compound & symmetry & functional & volume per atom [Å³ per atom] \\
\hline
hexagonal CeZnSi & P$\bar{6}$m2 & r²SCAN & 21.6 \\